Simulation summary

gaseous CH2(SiH3)2, name: 1,3-disilapropane; r²SCAN-D4//ωB97X-D3(BJ); adiabatic ionisation potential (AIP): 9.70 eV
gaseous TiCl2(NHMe), name: dichloro(methylamido)titanium; ωB97M-V//ωB97X-D3(BJ) (remark: not checked against measurements); adiabatic ionisation potential (AIP): 7.97 eV
gaseous BH(NHMe)2, name: bis(methylamino)borane; r²SCAN-D4//ωB97X-D3(BJ) (remark: not checked against measurements); adiabatic ionisation potential (AIP): 7.83 eV
gaseous Ti(NCO)(OMe)2, name: (isocyanato)dimethoxotitanium; ωB97M-V//ωB97X-D3(BJ) (remark: not checked against measurements); adiabatic ionisation potential (AIP): 7.37 eV